Computed values

DFT (r2SCAN) predicts that the complex formed by Mg incorporated on the Si sublattice and Hf incorporated on the Si sublattice (Mg<sub>Si</sub>–Hf<sub>Si</sub>) in β-silicon nitride (-1 charge state, slightly distorted from Cs to C1 symmetry) has a mean distance from Mg to 3 N neighbours (for the defect's Mg) of 1.917 Å and a net spin moment of 1 μB.